Relaxed structures from a DFT study of Mn substituting for Ru at the Σ7 (321)[-111] symmetric tilt grain boundary in CsCl-type RuAl

They can include metastable forms and reference structures, such as a clean host or a free molecule. Learned potentials proposed many of the starting structures, and made any amorphous part.

A periodic cell (Al90MnRu89, net moment 3.3 μB), relaxed in r2SCAN with the first 24 atoms held:
180
Lattice="8.6113 -6.4441 0 6.889 6.4441 0 0 0 24.3946" pbc="T T T"
Ru 3.424 -1.049 1.202
Ru 8.591 -1.049 1.202
Ru 13.757 -1.049 1.202
Al 6.037 -1.088 1.291
Al 11.203 -1.088 1.291
Al 7.759 5.356 1.291
Al 5.936 -0.895 22.916
Al 11.103 -0.895 22.916
Al 7.659 5.549 22.916
Ru 3.324 -0.909 22.984
Ru 8.491 -0.909 22.984
Ru 13.658 -0.909 22.984
Al 4.276 -3.051 24.081
Al 9.443 -3.051 24.081
Al 5.999 3.393 24.081
Ru 6.864 -3.088 24.207
Ru 12.03 -3.088 24.207
Ru 8.586 3.356 24.207
Al 7.646 -5.486 24.324
Al 4.201 0.958 24.324
Al 9.368 0.958 24.324
Ru 1.652 1.001 24.379
Ru 6.818 1.001 24.379
Ru 11.985 1.001 24.379
Ru 8.758 -5.135 2.075
Ru 5.314 1.306 2.076
Ru 10.481 1.309 2.076
Al 2.763 1.303 2.184
Al 7.931 1.302 2.186
Al 13.097 1.305 2.184
Ru 5.101 -2.884 2.709
Ru 10.268 -2.886 2.706
Ru 6.823 3.558 2.704
Al 7.689 -2.852 2.759
Al 4.244 3.591 2.757
Al 9.411 3.591 2.76
Ru 1.742 -0.552 3.621
Al 4.337 -0.554 3.635
Ru 6.908 -0.552 3.624
Al 9.503 -0.552 3.632
Ru 12.075 -0.551 3.621
Al 14.67 -0.552 3.631
Ru 6.964 -4.668 4.46
Al 9.554 -4.681 4.483
Ru 3.52 1.774 4.459
Al 6.11 1.762 4.486
Ru 8.687 1.775 4.462
Al 11.278 1.764 4.486
Ru 3.458 -2.391 5.18
Al 6.027 -2.396 5.172
Ru 8.625 -2.389 5.178
Al 11.19 -2.398 5.157
Al 7.746 4.047 5.16
Ru 5.181 4.054 5.174
Al 2.624 -0.087 6.008
Ru 5.21 -0.088 6.015
Al 7.79 -0.09 6.013
Ru 10.374 -0.085 6.011
Al 12.958 -0.085 6.007
Ru 6.929 6.359 6.009
Ru 10.402 -4.225 6.846
Ru 6.96 2.218 6.85
Al 7.831 -4.216 6.856
Al 4.388 2.222 6.854
Al 9.555 2.222 6.86
Ru 12.125 2.22 6.854
Al 4.329 -1.932 7.564
Ru 6.921 -1.939 7.592
Al 9.494 -1.929 7.557
Ru 12.084 -1.941 7.56
Al 6.049 4.516 7.557
Ru 8.638 4.502 7.569
Al 0.906 0.359 8.39
Ru 3.5 0.37 8.394
Al 6.077 0.359 8.403
Ru 8.662 0.371 8.401
Al 11.239 0.358 8.397
Ru 13.831 0.378 8.393
Al 11.341 -3.746 9.235
Al 6.166 -3.74 9.259
Ru 8.737 -3.75 9.275
Ru 5.295 2.693 9.269
Al 7.89 2.704 9.253
Ru 10.454 2.693 9.28
Al 2.539 -1.488 9.892
Al 7.734 -1.49 9.945
Al 12.876 -1.494 9.879
Ru 5.154 -1.503 9.978
Ru 10.322 -1.518 9.96
Ru 6.869 4.946 9.966
Al 7.846 -5.54 10.716
Al 4.412 0.896 10.71
Al 9.579 0.877 10.716
Ru 1.845 0.926 10.775
Ru 7.028 0.912 10.789
Ru 12.181 0.911 10.785
Al 9.497 -3.369 11.914
Al 11.224 3.05 11.904
Al 6.067 3.066 11.895
Ru 3.484 3.078 11.989
Ru 8.635 3.126 12.008
Ru 6.896 -3.364 12.061
Al 11.268 -0.972 12.104
Ru 13.806 -0.989 12.149
Al 6.114 -0.949 12.125
Al 7.815 5.512 12.117
Ru 3.492 -0.991 12.162
Ru 8.702 -0.982 12.257
Ru 12.042 0.997 13.421
Ru 1.756 1.055 13.383
Ru 6.888 1.06 13.407
Al 9.441 1.137 13.439
Al 7.75 -5.38 13.494
Al 4.299 1.07 13.484
Ru 4.995 -1.326 14.269
Ru 6.78 5.13 14.28
Al 2.404 -1.306 14.373
Al 7.494 -1.313 14.363
Mn 10.159 -1.302 14.358
Al 12.829 -1.296 14.378
Ru 8.699 -3.482 14.838
Ru 5.223 2.878 14.895
Ru 10.39 2.878 14.904
Al 11.277 -3.652 14.977
Al 6.077 -3.602 14.954
Al 7.806 2.847 14.973
Ru 3.431 0.534 15.827
Al 5.996 0.549 15.833
Ru 8.619 0.503 15.769
Al 0.837 0.569 15.817
Ru 13.771 0.564 15.823
Al 11.199 0.621 15.88
Ru 11.933 -1.755 16.59
Al 4.222 -1.769 16.69
Ru 6.809 -1.774 16.653
Al 5.94 4.679 16.673
Ru 8.537 4.671 16.659
Al 9.35 -1.783 16.768
Ru 10.315 -4.053 17.373
Al 7.758 -4.038 17.356
Al 4.299 2.412 17.352
Ru 6.865 2.391 17.379
Al 9.467 2.388 17.351
Ru 12.049 2.409 17.401
Ru 8.566 -6.355 18.202
Al 2.539 0.088 18.211
Ru 5.123 0.095 18.211
Al 7.71 0.089 18.2
Ru 10.287 0.091 18.211
Al 12.871 0.084 18.204
Al 11.116 -2.218 19.041
Ru 5.097 4.225 19.04
Al 7.665 4.225 19.047
Ru 3.372 -2.222 19.053
Al 5.945 -2.209 19.059
Ru 8.534 -2.225 19.084
Ru 6.865 -4.5 19.77
Al 9.456 -4.521 19.761
Ru 3.418 1.944 19.769
Al 6.006 1.934 19.763
Ru 8.584 1.946 19.77
Al 11.173 1.927 19.768
Ru 1.672 -0.375 20.596
Al 4.263 -0.354 20.595
Ru 6.84 -0.37 20.596
Ru 12.007 -0.377 20.594
Al 14.597 -0.356 20.589
Al 9.434 -0.348 20.597
Al 4.174 3.744 21.445
Ru 5.047 -2.688 21.472
Al 7.61 -2.706 21.47
Ru 10.214 -2.689 21.469
Al 9.339 3.742 21.453
Ru 6.77 3.758 21.468
Al 2.625 1.495 22.096
Al 7.789 1.496 22.097
Al 12.956 1.49 22.095
Ru 8.634 -4.943 22.177
Ru 5.188 1.504 22.178
Ru 10.354 1.506 22.18

A periodic cell (Al90MnRu89, net moment 3.4 μB), relaxed in r2SCAN with the first 24 atoms held:
180
Lattice="8.6113 -6.4441 0 6.889 6.4441 0 0 0 24.3946" pbc="T T T"
Ru 3.424 -1.049 1.202
Ru 8.591 -1.049 1.202
Ru 13.757 -1.049 1.202
Al 6.037 -1.088 1.291
Al 11.203 -1.088 1.291
Al 7.759 5.356 1.291
Al 5.936 -0.895 22.916
Al 11.103 -0.895 22.916
Al 7.659 5.549 22.916
Ru 3.324 -0.909 22.984
Ru 8.491 -0.909 22.984
Ru 13.658 -0.909 22.984
Al 4.276 -3.051 24.081
Al 9.443 -3.051 24.081
Al 5.999 3.393 24.081
Ru 6.864 -3.088 24.207
Ru 12.03 -3.088 24.207
Ru 8.586 3.356 24.207
Al 7.646 -5.486 24.324
Al 4.201 0.958 24.324
Al 9.368 0.958 24.324
Ru 1.652 1.001 24.379
Ru 6.818 1.001 24.379
Ru 11.985 1.001 24.379
Ru 8.76 -5.134 2.075
Ru 5.316 1.311 2.074
Ru 10.483 1.311 2.077
Al 2.765 1.305 2.187
Al 7.931 1.305 2.184
Al 13.099 1.308 2.185
Ru 5.102 -2.883 2.706
Ru 10.269 -2.883 2.705
Ru 6.824 3.56 2.707
Al 7.691 -2.848 2.763
Al 4.245 3.593 2.761
Al 9.412 3.595 2.762
Al 9.501 -0.552 3.633
Al 14.668 -0.551 3.627
Ru 1.743 -0.547 3.626
Al 4.338 -0.548 3.636
Ru 6.907 -0.547 3.623
Ru 12.075 -0.545 3.622
Ru 6.967 -4.66 4.463
Al 9.558 -4.672 4.484
Ru 3.522 1.778 4.464
Al 6.109 1.766 4.486
Ru 8.69 1.778 4.457
Al 11.279 1.772 4.489
Ru 3.458 -2.381 5.18
Al 6.024 -2.39 5.167
Ru 8.625 -2.385 5.184
Al 11.189 -2.394 5.16
Al 7.746 4.05 5.164
Ru 5.178 4.059 5.177
Al 2.63 -0.076 6.031
Ru 5.207 -0.08 6.02
Al 7.789 -0.082 6.009
Ru 10.375 -0.081 6.011
Al 12.964 -0.066 6.006
Ru 6.93 6.366 5.997
Ru 10.402 -4.218 6.85
Ru 6.955 2.223 6.846
Al 7.84 -4.212 6.875
Al 4.383 2.22 6.869
Al 9.552 2.231 6.854
Ru 12.125 2.232 6.855
Al 4.327 -1.913 7.568
Ru 6.924 -1.934 7.576
Al 9.503 -1.932 7.568
Ru 12.099 -1.912 7.553
Al 6.059 4.53 7.55
Ru 8.64 4.513 7.574
Al 0.888 0.365 8.36
Al 6.069 0.374 8.404
Ru 8.666 0.374 8.393
Al 11.24 0.353 8.398
Ru 13.834 0.388 8.404
Ru 3.459 0.394 8.487
Al 11.366 -3.678 9.183
Al 7.888 2.703 9.234
Al 6.187 -3.737 9.257
Ru 5.294 2.734 9.272
Ru 10.475 2.68 9.267
Ru 8.78 -3.778 9.354
Al 2.552 -1.57 9.891
Al 7.715 -1.497 9.903
Al 12.875 -1.456 9.897
Ru 5.167 -1.512 9.968
Ru 10.313 -1.514 9.984
Ru 6.891 4.972 9.967
Al 7.782 -5.539 10.742
Al 4.535 0.93 10.718
Al 9.583 0.899 10.711
Ru 7.049 0.929 10.789
Mn 1.925 0.964 10.815
Ru 12.148 0.953 10.807
Al 6.065 3.082 11.907
Ru 3.453 3.063 11.95
Ru 8.639 3.085 12.038
Al 11.216 3.149 11.981
Ru 6.896 -3.33 12.06
Al 9.479 -3.335 12.079
Al 11.27 -0.956 12.131
Ru 3.429 -0.872 12.078
Al 6.08 -0.93 12.125
Al 7.793 5.463 12.143
Ru 8.643 -0.952 12.167
Ru 13.808 -0.983 12.175
Ru 1.694 1.038 13.387
Ru 12.064 1.049 13.408
Ru 6.892 1.059 13.406
Al 7.732 -5.373 13.5
Al 4.272 1.054 13.492
Al 9.457 1.07 13.493
Ru 5.024 -1.357 14.265
Al 2.432 -1.323 14.328
Ru 10.186 -1.325 14.282
Ru 6.742 5.114 14.294
Al 7.563 -1.312 14.366
Al 12.737 -1.309 14.383
Ru 8.65 -3.554 14.913
Ru 5.218 2.871 14.895
Ru 10.392 2.864 14.909
Al 6.084 -3.601 14.964
Al 11.237 -3.604 14.956
Al 7.81 2.848 14.96
Ru 3.408 0.54 15.812
Al 5.976 0.53 15.82
Ru 8.576 0.542 15.819
Al 11.154 0.538 15.836
Ru 13.749 0.542 15.828
Al 0.822 0.553 15.818
Ru 8.541 4.671 16.638
Al 4.223 -1.766 16.674
Ru 6.81 -1.777 16.66
Al 9.386 -1.768 16.685
Ru 11.977 -1.783 16.659
Al 5.945 4.669 16.686
Ru 10.315 -4.06 17.377
Al 7.747 -4.05 17.364
Al 4.302 2.388 17.353
Ru 6.867 2.379 17.37
Al 9.465 2.394 17.358
Ru 12.035 2.385 17.376
Ru 8.568 -6.361 18.207
Al 2.539 0.081 18.204
Ru 5.121 0.083 18.208
Al 7.707 0.083 18.209
Ru 10.288 0.084 18.212
Al 12.872 0.081 18.212
Ru 3.376 -2.223 19.045
Ru 5.098 4.218 19.049
Al 7.671 4.216 19.038
Al 5.946 -2.227 19.051
Ru 8.542 -2.224 19.051
Al 11.113 -2.226 19.052
Ru 6.864 -4.505 19.771
Al 9.453 -4.518 19.762
Ru 3.421 1.939 19.768
Al 6.01 1.927 19.761
Ru 8.586 1.941 19.769
Al 11.175 1.928 19.763
Ru 1.67 -0.379 20.59
Al 4.262 -0.359 20.595
Ru 6.836 -0.377 20.593
Al 9.429 -0.358 20.596
Ru 12.003 -0.377 20.595
Al 14.596 -0.359 20.593
Al 9.342 3.741 21.449
Ru 5.049 -2.69 21.47
Al 7.619 -2.704 21.452
Ru 10.216 -2.691 21.47
Al 4.174 3.741 21.451
Ru 6.772 3.755 21.467
Al 2.623 1.489 22.094
Al 7.789 1.493 22.095
Al 12.956 1.491 22.096
Ru 8.632 -4.943 22.176
Ru 5.187 1.503 22.176
Ru 10.354 1.503 22.177

A periodic cell (Al90MnRu89, net moment 3.2 μB), relaxed in r2SCAN with the first 24 atoms held:
180
Lattice="8.6113 -6.4441 0 6.889 6.4441 0 0 0 24.3946" pbc="T T T"
Ru 3.424 -1.049 1.202
Ru 8.591 -1.049 1.202
Ru 13.757 -1.049 1.202
Al 6.037 -1.088 1.291
Al 11.203 -1.088 1.291
Al 7.759 5.356 1.291
Al 5.936 -0.895 22.916
Al 11.103 -0.895 22.916
Al 7.659 5.549 22.916
Ru 3.324 -0.909 22.984
Ru 8.491 -0.909 22.984
Ru 13.658 -0.909 22.984
Al 4.276 -3.051 24.081
Al 9.443 -3.051 24.081
Al 5.999 3.393 24.081
Ru 6.864 -3.088 24.207
Ru 12.03 -3.088 24.207
Ru 8.586 3.356 24.207
Al 7.646 -5.486 24.324
Al 4.201 0.958 24.324
Al 9.368 0.958 24.324
Ru 1.652 1.001 24.379
Ru 6.818 1.001 24.379
Ru 11.985 1.001 24.379
Ru 8.753 -5.123 2.074
Ru 5.308 1.323 2.074
Ru 10.472 1.324 2.071
Al 2.758 1.32 2.183
Al 7.923 1.321 2.182
Al 13.089 1.313 2.185
Ru 5.082 -2.869 2.708
Ru 10.249 -2.87 2.711
Al 7.665 -2.844 2.745
Ru 6.803 3.577 2.713
Al 4.228 3.607 2.771
Al 9.393 3.604 2.76
Ru 1.725 -0.532 3.62
Al 4.32 -0.529 3.635
Ru 6.894 -0.527 3.621
Al 9.491 -0.523 3.635
Ru 12.059 -0.533 3.623
Al 14.652 -0.531 3.64
Al 9.535 -4.665 4.489
Ru 6.943 -4.644 4.465
Ru 3.496 1.8 4.464
Al 6.086 1.79 4.489
Ru 8.66 1.803 4.465
Al 11.252 1.783 4.482
Ru 8.59 -2.37 5.147
Ru 3.426 -2.367 5.175
Al 5.996 -2.359 5.154
Al 11.168 -2.366 5.175
Ru 5.154 4.081 5.189
Al 7.718 4.077 5.17
Al 2.594 -0.056 6.009
Al 7.769 -0.052 6.028
Ru 10.346 -0.052 6.016
Al 12.926 -0.06 6.021
Ru 5.18 -0.049 6.011
Ru 6.899 6.389 6.022
Ru 12.104 2.271 6.831
Al 7.812 -4.181 6.874
Ru 10.373 -4.191 6.853
Al 9.518 2.246 6.877
Al 4.355 2.273 6.872
Ru 6.926 2.253 6.854
Al 4.289 -1.895 7.542
Al 9.422 -1.913 7.47
Ru 6.877 -1.907 7.573
Ru 12.004 -1.885 7.642
Al 6.006 4.548 7.567
Ru 8.605 4.543 7.573
Al 0.877 0.419 8.407
Ru 3.47 0.401 8.397
Al 6.038 0.397 8.389
Ru 13.81 0.42 8.409
Al 11.24 0.469 8.358
Ru 8.669 0.359 8.474
Al 11.337 -3.756 9.23
Al 6.132 -3.71 9.25
Al 7.862 2.747 9.239
Ru 8.744 -3.62 9.342
Ru 5.268 2.739 9.303
Ru 10.436 2.756 9.289
Al 7.541 -1.455 9.903
Mn 10.193 -1.46 9.927
Al 2.473 -1.428 9.902
Al 12.889 -1.441 9.907
Ru 5.056 -1.464 9.974
Ru 6.841 4.989 9.972
Al 7.801 -5.482 10.723
Al 4.343 0.953 10.723
Ru 12.106 0.946 10.785
Ru 1.79 1.002 10.813
Ru 6.938 0.991 10.783
Al 9.507 1.059 10.778
Ru 8.703 -0.948 12.025
Ru 6.881 -3.344 12.064
Ru 3.482 -0.952 12.145
Al 6.104 -0.926 12.109
Al 11.267 -0.926 12.149
Ru 3.442 3.109 12.062
Al 6.036 3.099 12.053
Ru 8.611 3.135 12.098
Al 11.204 3.083 12.069
Al 7.807 5.536 12.123
Al 9.465 -3.358 12.194
Ru 13.802 -0.945 12.153
Ru 1.798 1.017 13.429
Ru 6.963 1.023 13.4
Ru 12.119 1.03 13.422
Al 7.792 -5.409 13.502
Al 4.358 1.04 13.497
Al 9.516 0.999 13.504
Ru 5.078 -1.374 14.258
Al 7.657 -1.355 14.303
Ru 10.246 -1.399 14.28
Ru 6.788 5.069 14.273
Al 2.453 -1.364 14.361
Al 12.788 -1.352 14.375
Ru 8.696 -3.613 14.929
Ru 5.261 2.84 14.921
Ru 10.422 2.83 14.912
Al 6.123 -3.621 14.966
Al 11.294 -3.635 14.984
Al 7.848 2.813 14.962
Al 0.857 0.5 15.831
Ru 3.455 0.504 15.822
Al 6.028 0.503 15.814
Ru 8.612 0.505 15.817
Al 11.186 0.497 15.828
Ru 13.782 0.513 15.827
Ru 6.859 -1.8 16.632
Al 4.267 -1.8 16.67
Al 9.431 -1.795 16.681
Ru 12.022 -1.807 16.666
Ru 8.575 4.636 16.657
Al 5.986 4.652 16.683
Al 7.772 -4.075 17.369
Ru 10.342 -4.088 17.38
Al 4.332 2.362 17.365
Ru 6.898 2.356 17.374
Al 9.498 2.361 17.36
Ru 12.063 2.356 17.373
Ru 8.596 -6.383 18.214
Al 2.57 0.059 18.209
Ru 5.153 0.059 18.206
Al 7.734 0.058 18.207
Ru 10.317 0.061 18.213
Al 12.902 0.061 18.213
Ru 3.402 -2.243 19.044
Al 5.975 -2.246 19.036
Ru 8.567 -2.241 19.048
Al 7.693 4.197 19.049
Al 11.137 -2.247 19.052
Ru 5.123 4.2 19.051
Ru 6.885 -4.52 19.772
Al 9.474 -4.532 19.765
Ru 3.442 1.921 19.772
Al 6.031 1.91 19.762
Ru 8.608 1.922 19.769
Al 11.197 1.913 19.763
Ru 1.686 -0.391 20.593
Al 4.278 -0.375 20.593
Ru 6.852 -0.392 20.591
Al 9.444 -0.374 20.597
Ru 12.019 -0.39 20.594
Al 14.611 -0.374 20.597
Al 9.356 3.733 21.449
Ru 5.065 -2.699 21.468
Al 7.633 -2.711 21.451
Ru 10.231 -2.701 21.472
Al 4.189 3.732 21.453
Ru 6.786 3.743 21.472
Al 2.631 1.483 22.094
Al 7.798 1.482 22.093
Al 12.964 1.484 22.095
Ru 8.64 -4.95 22.176
Ru 5.196 1.494 22.176
Ru 10.362 1.495 22.176

A periodic cell (Al90MnRu89, net moment 4.2 μB), relaxed in r2SCAN with the first 24 atoms held:
180
Lattice="8.6113 -6.4441 0 6.889 6.4441 0 0 0 24.3946" pbc="T T T"
Ru 3.424 -1.049 1.202
Ru 8.591 -1.049 1.202
Ru 13.757 -1.049 1.202
Al 6.037 -1.088 1.291
Al 11.203 -1.088 1.291
Al 7.759 5.356 1.291
Al 5.936 -0.895 22.916
Al 11.103 -0.895 22.916
Al 7.659 5.549 22.916
Ru 3.324 -0.909 22.984
Ru 8.491 -0.909 22.984
Ru 13.658 -0.909 22.984
Al 4.276 -3.051 24.081
Al 9.443 -3.051 24.081
Al 5.999 3.393 24.081
Ru 6.864 -3.088 24.207
Ru 12.03 -3.088 24.207
Ru 8.586 3.356 24.207
Al 7.646 -5.486 24.324
Al 4.201 0.958 24.324
Al 9.368 0.958 24.324
Ru 1.652 1.001 24.379
Ru 6.818 1.001 24.379
Ru 11.985 1.001 24.379
Ru 8.755 -5.13 2.075
Ru 5.312 1.316 2.076
Ru 10.476 1.317 2.074
Al 2.762 1.311 2.184
Al 7.927 1.312 2.183
Al 13.093 1.311 2.181
Ru 5.091 -2.876 2.708
Ru 10.26 -2.879 2.705
Ru 6.815 3.566 2.709
Al 7.68 -2.846 2.757
Al 4.237 3.598 2.762
Al 9.403 3.599 2.763
Ru 1.736 -0.541 3.62
Al 4.329 -0.542 3.634
Ru 6.901 -0.54 3.62
Al 9.497 -0.54 3.631
Ru 12.07 -0.54 3.62
Al 14.664 -0.542 3.635
Ru 6.955 -4.657 4.456
Al 9.544 -4.673 4.486
Ru 3.512 1.785 4.463
Al 6.102 1.776 4.49
Ru 8.677 1.787 4.461
Al 11.267 1.777 4.483
Ru 3.445 -2.376 5.18
Al 6.012 -2.384 5.159
Ru 8.611 -2.377 5.172
Al 11.176 -2.385 5.15
Ru 5.169 4.066 5.181
Al 7.735 4.06 5.165
Al 2.612 -0.074 6.015
Ru 5.197 -0.072 6.013
Al 7.778 -0.07 6.01
Ru 10.365 -0.067 6.009
Al 12.95 -0.067 6.007
Ru 6.923 6.367 6.016
Al 7.818 -4.204 6.849
Ru 10.391 -4.207 6.848
Ru 12.109 2.241 6.846
Al 4.379 2.235 6.867
Ru 6.944 2.239 6.857
Al 9.54 2.244 6.863
Al 9.474 -1.9 7.544
Ru 12.062 -1.927 7.548
Al 4.305 -1.913 7.562
Ru 6.896 -1.924 7.568
Al 6.03 4.535 7.574
Ru 8.615 4.52 7.585
Al 0.889 0.38 8.403
Ru 3.481 0.39 8.403
Al 6.053 0.382 8.399
Ru 8.646 0.399 8.395
Al 11.225 0.384 8.395
Ru 13.816 0.396 8.392
Ru 8.733 -3.706 9.25
Al 11.325 -3.726 9.244
Al 6.151 -3.728 9.251
Ru 5.275 2.728 9.306
Al 7.87 2.726 9.268
Ru 10.443 2.714 9.29
Al 12.83 -1.469 9.848
Al 2.516 -1.468 9.905
Al 7.691 -1.465 9.886
Ru 5.128 -1.491 9.971
Ru 10.299 -1.487 9.957
Ru 6.805 4.984 10.046
Al 7.863 -5.468 10.68
Al 4.387 0.919 10.72
Al 9.549 0.915 10.715
Ru 6.992 0.928 10.79
Ru 12.191 0.889 10.795
Ru 1.831 0.953 10.794
Al 9.518 -3.35 11.949
Al 11.232 3.05 11.949
Ru 6.924 -3.373 12.037
Al 6.08 3.044 11.974
Ru 8.639 3.1 12.048
Al 6.1 -0.959 12.126
Mn 13.787 -0.97 12.124
Al 11.18 -0.94 12.124
Ru 3.508 3.151 12.066
Al 7.868 5.513 12.131
Ru 3.51 -0.974 12.163
Ru 8.616 -0.973 12.155
Ru 6.929 1.026 13.41
Ru 12.128 0.995 13.395
Ru 1.762 1.053 13.41
Al 7.797 -5.374 13.531
Al 9.495 1.047 13.493
Al 4.321 1.059 13.493
Ru 6.734 5.088 14.21
Ru 5.041 -1.346 14.282
Ru 10.219 -1.347 14.295
Al 2.423 -1.328 14.366
Al 7.601 -1.326 14.378
Al 12.759 -1.324 14.394
Ru 8.693 -3.569 14.932
Ru 5.241 2.873 14.892
Ru 10.412 2.862 14.902
Al 6.105 -3.615 14.964
Al 11.279 -3.608 14.969
Al 7.831 2.828 14.954
Al 0.832 0.52 15.821
Ru 3.43 0.529 15.819
Al 6.004 0.533 15.829
Ru 8.602 0.533 15.824
Al 11.177 0.537 15.825
Ru 13.764 0.534 15.828
Al 4.236 -1.778 16.684
Ru 6.827 -1.787 16.66
Al 9.406 -1.773 16.694
Ru 11.996 -1.787 16.671
Al 5.961 4.673 16.673
Ru 8.548 4.655 16.651
Al 7.761 -4.061 17.367
Ru 10.329 -4.071 17.376
Al 4.319 2.38 17.357
Ru 6.883 2.38 17.371
Al 9.485 2.384 17.358
Ru 12.05 2.379 17.382
Ru 8.585 -6.371 18.209
Al 2.554 0.074 18.208
Ru 5.138 0.077 18.211
Al 7.721 0.078 18.21
Ru 10.306 0.079 18.212
Al 12.891 0.079 18.214
Ru 3.385 -2.23 19.049
Ru 5.109 4.214 19.047
Al 7.678 4.211 19.05
Al 5.956 -2.232 19.053
Ru 8.552 -2.23 19.054
Al 11.121 -2.235 19.055
Ru 6.876 -4.509 19.774
Al 9.464 -4.523 19.763
Ru 3.431 1.934 19.77
Al 6.02 1.923 19.76
Ru 8.596 1.934 19.771
Al 11.185 1.923 19.765
Ru 1.679 -0.382 20.595
Al 4.27 -0.364 20.595
Ru 6.844 -0.38 20.595
Al 9.437 -0.362 20.596
Ru 12.012 -0.382 20.595
Al 14.604 -0.364 20.595
Ru 5.054 -2.693 21.47
Al 7.624 -2.706 21.454
Ru 10.222 -2.694 21.472
Al 4.181 3.738 21.451
Ru 6.778 3.75 21.471
Al 9.347 3.738 21.45
Al 2.627 1.489 22.095
Al 7.794 1.49 22.096
Al 12.96 1.489 22.096
Ru 8.636 -4.945 22.177
Ru 5.192 1.5 22.176
Ru 10.357 1.5 22.177
